Simulation summary

Task: estimate the DFT (PBEsol) result for GaAlCu4Ni6 (C2/m).
Answer: crystallographic density Dx 8.790 g/cc, ⟨dNN⟩ 2.416 Å, length of lattice vector a 11.71 Å, b lattice parameter 4.012 Å, unit-cell parameter c 6.798 Å and β angle of the conventional unit cell 123.7 degrees

Q: What does DFT (PBEsol) give for Hg3SnZn2Mg2Te8 (C2)?
A: The crystallographic density Dx is 5.919 g/cc, the ⟨dNN⟩ is 2.718 Å, the length of lattice vector a is 9.131 Å, the b lattice parameter is 12.90 Å, the unit-cell parameter c is 9.150 Å and the β angle of the conventional unit cell is 90.04 degrees.

Q: What does DFT (PBEsol) give for Ca2SiTeSe3 (Amm2)?
A: The crystallographic density Dx is 4.071 g/cc, the ⟨dNN⟩ is 2.658 Å, the length of lattice vector a is 3.868 Å, the b lattice parameter is 12.00 Å, the unit-cell parameter c is 8.311 Å and the average Se nearest-neighbor distance is 2.535 Å.

Q: What does DFT (PBEsol) give for GaNi2Fe4Mn (Amm2) (remark: doubtful)?
A: The crystallographic density Dx is 8.774 g/cc, the ⟨dNN⟩ is 2.435 Å, the length of lattice vector a is 4.046 Å, the b lattice parameter is 4.931 Å, the unit-cell parameter c is 8.830 Å and the average distance from Fe to its 12 nearest neighbors is 2.497 Å.

Q: What does DFT (r2SCAN) give for MgAg2SiTe2S2 (C2)?
A: The crystallographic density Dx is 4.697 g/cc, the ⟨dNN⟩ is 2.387 Å, the length of lattice vector a is 13.36 Å, the b lattice parameter is 5.871 Å, the unit-cell parameter c is 5.811 Å and the β angle of the conventional unit cell is 114.3 degrees.

Task: estimate the DFT (r2SCAN) result for GaAl7Co6 (Pm).
Answer: crystallographic density Dx 5.732 g/cc, ⟨dNN⟩ 2.408 Å, length of lattice vector a 6.808 Å, b lattice parameter 3.998 Å, unit-cell parameter c 6.928 Å and β angle of the conventional unit cell 109.9 degrees

Q: What does hybrid DFT (HSE06) give for SnZn2Ag4SiO8 (P1)?
A: The crystallographic density Dx is 6.116 g/cc, the ⟨dNN⟩ is 1.956 Å, the length of lattice vector a is 5.572 Å, the b lattice parameter is 5.686 Å, the unit-cell parameter c is 7.175 Å and the average distance from Si to its 4 nearest neighbors is 1.643 Å.

Q: What does DFT (r2SCAN) give for Cu2ZnIn2S5 (Cm)?
A: The crystallographic density Dx is 4.629 g/cc, the ⟨dNN⟩ is 2.336 Å, the length of lattice vector a is 20.26 Å, the b lattice parameter is 3.911 Å, the unit-cell parameter c is 5.475 Å and the β angle of the conventional unit cell is 105.7 degrees.

Task: estimate the DFT (PBEsol) result for Au2AgGe (Cmcm).
Answer: crystallographic density Dx 13.92 g/cc, ⟨dNN⟩ 2.841 Å, length of lattice vector a 5.788 Å, b lattice parameter 9.820 Å, unit-cell parameter c 4.822 Å and average distance from Ag to its 12 nearest neighbors 2.897 Å

Q: What does DFT (PBEsol) give for Fe2Co7Al3 (Immm)?
A: The crystallographic density Dx is 7.569 g/cc, the ⟨dNN⟩ is 2.428 Å, the length of lattice vector a is 3.965 Å, the b lattice parameter is 5.627 Å, the unit-cell parameter c is 11.90 Å and the average distance from Fe to its 8 nearest neighbors is 2.430 Å.

Q: What does hybrid DFT (HSE06) give for Ca4H3F5 (P-43m)?
A: The crystallographic density Dx is 2.635 g/cc, the ⟨dNN⟩ is 2.364 Å, the length of lattice vector a is 5.460 Å, the average distance from F to its 4 nearest neighbors is 2.364 Å and the average distance from H to its 4 nearest neighbors is 2.365 Å.

Task: estimate the HSE06+D3 result for SnSiS2Se2 (P-1).
Answer: crystallographic density Dx 4.463 g/cc, ⟨dNN⟩ 2.433 Å and average distance from Si to its 6 nearest neighbors 2.404 Å

Task: estimate the DFT (PBEsol) result for ZnCdSiGeAs4 (I-4).
Answer: crystallographic density Dx 5.184 g/cc, ⟨dNN⟩ 2.425 Å, length of lattice vector a 5.763 Å, unit-cell parameter c 11.15 Å, average distance from Si to its 4 nearest neighbors 2.379 Å and average distance from Ge to its 4 nearest neighbors 2.441 Å

Task: estimate the hybrid DFT (HSE06) result for Cs2AgAuCl4F2 (Fmmm).
Answer: crystallographic density Dx 4.257 g/cc, ⟨dNN⟩ 2.479 Å, length of lattice vector a 9.683 Å, b lattice parameter 10.57 Å and unit-cell parameter c 11.44 Å

Q: What does hybrid DFT (HSE06) give for Nb4CoIr3Pb4 (P-43m)?
A: The crystallographic density Dx is 12.81 g/cc, the ⟨dNN⟩ is 2.627 Å, the length of lattice vector a is 6.196 Å, the average distance from Ir to its 8 nearest neighbors is 2.702 Å and the average distance from Co to its 8 nearest neighbors is 2.631 Å.

Q: What does DFT (r2SCAN) give for BiIn2Ba3Sb3 (Cm)?
A: The crystallographic density Dx is 5.962 g/cc, the ⟨dNN⟩ is 3.148 Å, the length of lattice vector a is 17.78 Å, the b lattice parameter is 4.823 Å, the unit-cell parameter c is 8.334 Å and the β angle of the conventional unit cell is 108.6 degrees.